Calculated properties

gas-phase dissociation SeH(NHtBu)⁻ (in loosely held pieces) → Se(NHtBu)⁻ + H by ωB97M-V//ωB97X-D3(BJ) (remark: not checked against measurements) → dissociation energy at 0 K 1.73 eV
gas-phase dissociation Sn(OEt)4⁻ → Sn(OEt)3⁻ + OEt by ωB97M-V//ωB97X-D3(BJ) (remark: not checked against measurements; a structure keeps a stray imaginary mode) → dissociation energy at 0 K 1.13 eV
gas-phase dissociation Co(CO)2(NO)(SMe2)⁺ → Co(CO)2(NO) + Me2S⁺ by ωB97M-V//ωB97X-D3(BJ) (remark: not checked against measurements; spin-contaminated) → dissociation energy at 0 K 2.91 eV
gas-phase dissociation CoCp(vtms)⁻ → Co(vtms)⁻ + Cp, vtms: vinyltrimethylsilane by ωB97M-V//ωB97X-D3(BJ) (remark: not checked against measurements; a ground state's spin is unsure; spin-contaminated) → dissociation energy at 0 K 4.34 eV
gas-phase dissociation Al(OH)(Me-amd)2⁺ → Al(OH)(Me-amd) + Me-amd⁺ (rearranged), Me-amd: N,N'-dimethylacetamidinato by ωB97M-V//ωB97X-D3(BJ) (remark: not checked against measurements) → dissociation energy at 0 K 6.01 eV
the gas-phase dissociation MnCp(CO)2(OH2)⁺ → Mn(CO)2(OH2) + Cp⁺ by ωB97M-V//ωB97X-D3(BJ) (remark: not checked against measurements; the double hybrid and the other functionals disagree; spin-contaminated) → dissociation energy at 0 K 6.02 eV
gas-phase dissociation Hf(NMe2)3(OAc)⁻ → Hf(NMe2)2(OAc) + NMe2⁻ by ωB97M-V//ωB97X-D3(BJ) (remark: not checked against measurements; the ion is at best metastable) → dissociation energy at 0 K 3.51 eV
the gas-phase dissociation Ti(SiH3)(NMe2)3⁻ → Ti(SiH3)(NMe2)2 + NMe2⁻ by ωB97M-V//ωB97X-D3(BJ) (remark: not checked against measurements) → dissociation energy at 0 K 3.94 eV
breakup of the loosely bound anionic complex TeH(NiPr₂)⁻ into free H⁻ and neutral Te(NiPr₂) in vacuum by ωB97M-V//ωB97X-D3(BJ) (remark: not checked against measurements) → dissociation energy at 0 K 2.48 eV
the gas-phase dissociation BCl(NMe2)⁺ → BCl + NMe2⁺ (rearranged) by ωB97M-V//ωB97X-D3(BJ) (remark: not checked against measurements) → dissociation energy at 0 K 3.04 eV
gas-phase dissociation VH(vinyl)3⁻ (rearranged) → VH(vinyl)2⁻ (rearranged) + C2H3 by ωB97M-V//ωB97X-D3(BJ) (remark: not checked against measurements; unsure, as CCSD(T) disagrees) → dissociation energy at 0 K 3.05 eV
gas-phase dissociation Nb(tBu)Cl4⁻ → NbCl4 + tBu⁻ by ωB97M-V//ωB97X-D3(BJ) (remark: not checked against measurements) → dissociation energy at 0 K 4.22 eV
gas-phase dissociation WOCl4(thf)⁺ → WCl4(thf)⁺ + O, thf: tetrahydrofuran by ωB97M-V//ωB97X-D3(BJ) (remark: not checked against measurements) → dissociation energy at 0 K 3.50 eV
gas-phase dissociation MnCp(CO)2(PH3)⁺ → MnCp(CO)(PH3) + CO⁺ by ωB97M-V//ωB97X-D3(BJ) (remark: not checked against measurements; the double hybrid and the other functionals disagree; a ground state's spin is unsure) → dissociation energy at 0 K 9.27 eV
gas-phase dissociation SnMe3(NiPr2)⁺ → SnMe3 + NiPr2⁺ (rearranged) by ωB97M-V//ωB97X-D3(BJ) (remark: not checked against measurements) → dissociation energy at 0 K 0.51 eV
the gas-phase dissociation YPhCl2⁻ (rearranged) → YCl2⁻ + Ph by ωB97M-V//ωB97X-D3(BJ) (remark: not checked against measurements) → dissociation energy at 0 K 3.09 eV
gas-phase dissociation Hf(NMe2)3(OSiH3)⁻ → Hf(NMe2)3⁻ + SiH3O by ωB97M-V//ωB97X-D3(BJ) (remark: not checked against measurements; the ion is at best metastable) → dissociation energy at 0 K 5.52 eV
removal of a neutral N₂ fragment from Fe(CO)₄(N₂)⁺ in vacuum to leave Fe(CO)₄⁺ by ωB97M-V//ωB97X-D3(BJ) (remark: not checked against measurements; far from the other functionals; the double hybrid and the other functionals disagree; a ground state's spin is unsure) → dissociation energy at 0 K 0.42 eV
the gas-phase dissociation CoCp(chd)⁺ → Co(chd) + Cp⁺, chd: 1,3-cyclohexadiene by ωB97M-V//ωB97X-D3(BJ) (remark: not checked against measurements; the double hybrid and the other functionals disagree; a ground state's spin is unsure) → dissociation energy at 0 K 6.28 eV
the gas-phase dissociation MoO2(NMe2)2⁺ → MoO2(NMe2) + NMe2⁺ (rearranged) by ωB97M-V//ωB97X-D3(BJ) (remark: not checked against measurements) → dissociation energy at 0 K 1.05 eV
the gas-phase dissociation Y(OH)(OiPr)2⁻ → Y(OH)(OiPr) + OiPr⁻ by ωB97M-V//ωB97X-D3(BJ) (remark: not checked against measurements) → dissociation energy at 0 K 3.47 eV
the gas-phase dissociation TaCl4(Me-amd)⁺ → TaCl4 + Me-amd⁺ (rearranged), Me-amd: N,N'-dimethylacetamidinato by ωB97M-V//ωB97X-D3(BJ) (remark: not checked against measurements) → dissociation energy at 0 K 3.90 eV
gas-phase dissociation Mg(tBu)2⁺ → Mg(tBu)⁺ + tBu by ωB97M-V//ωB97X-D3(BJ) (remark: not checked against measurements) → dissociation energy at 0 K 1.31 eV
gas-phase dissociation CoCp(NMe3)⁺ → Co(NMe3) + Cp⁺ by ωB97M-V//ωB97X-D3(BJ) (remark: not checked against measurements) → dissociation energy at 0 K 6.25 eV
the gas-phase dissociation PdMe2(PMe3)⁺ (rearranged) → PdMe2⁺ + PMe3 by ωB97M-V//ωB97X-D3(BJ) (remark: not checked against measurements) → dissociation energy at 0 K 4.03 eV
gas-phase dissociation BMe2(NiPr2)⁺ → BMe2⁺ + NiPr2 by ωB97M-V//ωB97X-D3(BJ) (remark: not checked against measurements) → dissociation energy at 0 K 3.14 eV
gas-phase dissociation PMe2(NiPr2)⁺ → PMe(NiPr2)⁺ + CH3 by ωB97M-V//ωB97X-D3(BJ) (remark: not checked against measurements) → dissociation energy at 0 K 1.84 eV
gas-phase dissociation Sc(tBu)Cl2⁻ → Sc(tBu)Cl + Cl⁻ by ωB97M-V//ωB97X-D3(BJ) (remark: not checked against measurements) → dissociation energy at 0 K 3.00 eV
the gas-phase dissociation LaCp2(SH)⁺ → LaCp2 + SH⁺ by ωB97M-V//ωB97X-D3(BJ) (remark: not checked against measurements) → dissociation energy at 0 K 6.72 eV
the gas-phase dissociation Y(NMe2)3⁻ → Y(NMe2)2⁻ + NMe2 by ωB97M-V//ωB97X-D3(BJ) (remark: not checked against measurements) → dissociation energy at 0 K 3.15 eV
the gas-phase dissociation AsCl2(OiPr)⁺ → AsCl2 + OiPr⁺ (rearranged) by ωB97M-V//ωB97X-D3(BJ) (remark: not checked against measurements; the ion is at best metastable) → dissociation energy at 0 K -0.96 eV
gas-phase dissociation ScCl3(thf)⁺ → ScCl3⁺ + THF, thf: tetrahydrofuran by ωB97M-V//ωB97X-D3(BJ) (remark: not checked against measurements) → dissociation energy at 0 K 2.79 eV